DFT results

We ran LAK ΔSCF on r2SCAN geometries on a Si atom (bonded to 4 O at 1.59 to 1.66 Å; 5.0 Å into the amorphous SiO2 from the electrode's outer plane) in a stack of amorphous SiO₂ film between (111)-oriented platinum electrodes (remark: atoms' shifts narrowly missed their lab check; one small model of the interface; the stack has a lower, rebuilt form; the oxide's binding energies are probably too high) and found that its Si 2p CEBE (zero at E_F, scale calibrated to one measured line) is 103.09 eV.